According to WC, Hg2PbSiAs4 (space group No. 121) has a near-Fermi-level density of states (DOS, window half-width ≈ 0.2 eV) of 0.230 states/eV per atom.

At the SCAN+rVV10 level, CrIn (space group No. 129) (remark: not the ground state; doubtful) shows a formation energy from the elements of 0.4 eV/atom.